Calculated properties

Crystal & Symmetry & Functional & Result \\
\hline
Sr3Al2Si4 & C2/m & r²SCAN & elastic constant (C44) 39.3 GPa; elastic constant (C55) 40.3 GPa; elastic constant (C66) 51.1 GPa; elastic constant (C15) 3.1 GPa; elastic constant (C25) -6.1 GPa; elastic constant (C35) -2.7 GPa \\
Er₂Ni₁₂As₇ & No. 174 & r²SCAN & elastic constant (C11) 244 GPa; elastic constant (C12) 134 GPa; elastic constant (C13) 119 GPa; elastic constant (C33) 233 GPa; elastic constant (C44) 47.3 GPa \\
Pd₂Se & No. 15 & r²SCAN & elastic constant (C11) 172 GPa; elastic constant (C12) 107 GPa; elastic constant (C13) 126 GPa; elastic constant (C22) 165 GPa; elastic constant (C23) 109 GPa; elastic constant (C33) 197 GPa \\
ZrMo₂O₈ & No. 164 & r²SCAN & elastic constant (C11) 101 GPa; elastic constant (C12) 50.6 GPa; elastic constant (C13) 16.0 GPa; elastic constant (C33) 16.1 GPa; elastic constant (C44) 6.4 GPa; elastic constant (C14) 5.4 GPa \\
Ba₂GaF₈ & No. 2 & r²SCAN & elastic constant (C24) 11.3 GPa; elastic constant (C25) -2.6 GPa; elastic constant (C26) -3.4 GPa; elastic constant (C34) -6.5 GPa; elastic constant (C35) -4.2 GPa; elastic constant (C36) 8.4 GPa \\
BaSr₁₄Mg & No. 38 & r²SCAN & elastic constant (C44) 3.9 GPa; elastic constant (C55) 4.9 GPa; elastic constant (C66) 5.3 GPa \\
SrPaCl₆ & No. 148 & r²SCAN+rVV10 & elastic constant (C11) 28.9 GPa; elastic constant (C12) 11.3 GPa; elastic constant (C13) 14.3 GPa; elastic constant (C33) 26.3 GPa; elastic constant (C44) 12.4 GPa; elastic constant (C14) -4.4 GPa \\
Ti₄NbNi₄P₄ & No. 87 & r²SCAN & elastic constant (C11) 345 GPa; elastic constant (C12) 120 GPa; elastic constant (C13) 141 GPa; elastic constant (C33) 320 GPa; elastic constant (C44) 121 GPa; elastic constant (C66) 108 GPa \\
Ba₃S₄I₂ & No. 15 & r²SCAN+rVV10 & elastic constant (C11) 55.7 GPa; elastic constant (C12) 24.7 GPa; elastic constant (C13) 25.7 GPa; elastic constant (C22) 54.6 GPa; elastic constant (C23) 23.3 GPa; elastic constant (C33) 46.8 GPa \\
NbCoNi₂ & No. 38 & r²SCAN & elastic constant (C44) 106 GPa; elastic constant (C55) 86.5 GPa; elastic constant (C66) 85.1 GPa \\
SrLaRh2Al4 & Amm2 & r²SCAN & elastic constant (C11) 128 GPa; elastic constant (C12) 72.5 GPa; elastic constant (C13) 43.8 GPa; elastic constant (C22) 153 GPa; elastic constant (C23) 39.3 GPa; elastic constant (C33) 79.9 GPa \\
U₂Mo₃Si₄ & No. 14 & r²SCAN & elastic constant (C46) 0.5 GPa \\
Ba2FeInO5 & Cmc21 & r²SCAN+U & elastic constant (C44) 40.1 GPa; elastic constant (C55) 41.7 GPa; elastic constant (C66) 49.5 GPa \\
ZnNi3B4O10 & P1 & r²SCAN+U & elastic constant (C24) 15.2 GPa; elastic constant (C25) 10.9 GPa; elastic constant (C26) -41.9 GPa; elastic constant (C34) 26.7 GPa; elastic constant (C35) 30.7 GPa; elastic constant (C36) 5.6 GPa \\
CeFe₃(BO₃)₄ & No. 155 & r²SCAN+U & elastic constant (C11) 323 GPa; elastic constant (C12) 187 GPa; elastic constant (C13) 111 GPa; elastic constant (C33) 201 GPa; elastic constant (C44) 51.2 GPa; elastic constant (C14) 26.0 GPa \\
Na₂BSO₄F₃ & No. 2 & r²SCAN & elastic constant (C11) 57.8 GPa; elastic constant (C12) 18.5 GPa; elastic constant (C13) 19.6 GPa; elastic constant (C22) 75.3 GPa; elastic constant (C23) 12.8 GPa; elastic constant (C33) 60.1 GPa \\
Y₆SbTe₃S₂ & No. 12 & r²SCAN+rVV10 & elastic constant (C44) 59.6 GPa; elastic constant (C55) 59.7 GPa; elastic constant (C66) 41.6 GPa; elastic constant (C15) -24.8 GPa; elastic constant (C25) 25.5 GPa; elastic constant (C35) 0.4 GPa \\
Ba₆PS₂I₃ & No. 12 & r²SCAN+rVV10 & elastic constant (C46) 12.9 GPa \\
Sc₂Ni₂Zn & No. 15 & r²SCAN & elastic constant (C46) 1.7 GPa \\
Sc₂Hf₂Sn₂C & No. 139 & r²SCAN & elastic constant (C11) 222 GPa; elastic constant (C12) 43.9 GPa; elastic constant (C13) 46.4 GPa; elastic constant (C33) 187 GPa; elastic constant (C44) 27.7 GPa; elastic constant (C66) 66.0 GPa \\
CdSnSCl₂ & No. 63 & r²SCAN+rVV10 & elastic constant (C44) 17.3 GPa; elastic constant (C55) 21.6 GPa; elastic constant (C66) 23.3 GPa \\
Eu₂Cu(SO₄)₂(OH)₄ & No. 14 & r²SCAN & elastic constant (C44) 31.3 GPa; elastic constant (C55) 22.5 GPa; elastic constant (C66) 26.3 GPa; elastic constant (C15) 8.5 GPa; elastic constant (C25) 1.6 GPa; elastic constant (C35) -5.4 GPa \\
PtAl4B & I41/amd & r²SCAN & elastic constant (C11) 215 GPa; elastic constant (C12) 123 GPa; elastic constant (C13) 74.4 GPa; elastic constant (C33) 234 GPa; elastic constant (C44) 66.6 GPa; elastic constant (C66) 76.9 GPa \\
BaFe(SO₄)₂ & No. 2 & r²SCAN+U & elastic constant (C24) 2.2 GPa; elastic constant (C25) -0.9 GPa; elastic constant (C26) 0.7 GPa; elastic constant (C34) -0.9 GPa; elastic constant (C35) -0.3 GPa; elastic constant (C36) -0.2 GPa \\
TaNbO₄ & No. 65 & r²SCAN & elastic constant (C11) 553 GPa; elastic constant (C12) 50.3 GPa; elastic constant (C13) 198 GPa; elastic constant (C22) 605 GPa; elastic constant (C23) 169 GPa; elastic constant (C33) 367 GPa \\
MnPt₆In & No. 225 & r²SCAN & elastic constant (C11) 290 GPa; elastic constant (C12) 185 GPa; elastic constant (C44) 91.6 GPa \\
Sr2BiVO6 & Cmc21 & r²SCAN & elastic constant (C11) 118 GPa; elastic constant (C12) 24.7 GPa; elastic constant (C13) 50.7 GPa; elastic constant (C22) 68.4 GPa; elastic constant (C23) 40.3 GPa; elastic constant (C33) 152 GPa \\
C₈H₇NO₄S & No. 2 & r²SCAN+rVV10 & elastic constant (C44) 17.1 GPa; elastic constant (C55) 7.5 GPa; elastic constant (C66) 5.3 GPa; elastic constant (C14) 1.5 GPa; elastic constant (C15) -4.3 GPa; elastic constant (C16) 0.2 GPa \\
beta-ReCl₄ & - & r²SCAN+rVV10 & elastic constant (C11) 71.3 GPa; elastic constant (C12) 8.9 GPa; elastic constant (C13) 10.4 GPa; elastic constant (C22) 23.9 GPa; elastic constant (C23) 7.0 GPa; elastic constant (C33) 26.6 GPa \\
Y₃AlO₆ & No. 148 & r²SCAN & elastic constant (C11) 289 GPa; elastic constant (C12) 105 GPa; elastic constant (C13) 122 GPa; elastic constant (C33) 209 GPa; elastic constant (C44) 65.2 GPa; elastic constant (C14) -7.8 GPa \\
In₃P & No. 166 & r²SCAN+rVV10 & elastic constant (C11) 94.4 GPa; elastic constant (C12) 25.9 GPa; elastic constant (C13) 34.8 GPa; elastic constant (C33) 93.1 GPa; elastic constant (C44) 28.2 GPa; elastic constant (C14) 11.2 GPa \\
V3O5 & P-1 & r²SCAN+U & elastic constant (C24) 29.5 GPa; elastic constant (C25) -9.8 GPa; elastic constant (C26) -2.2 GPa; elastic constant (C34) -13.5 GPa; elastic constant (C35) -0.3 GPa; elastic constant (C36) -2.7 GPa \\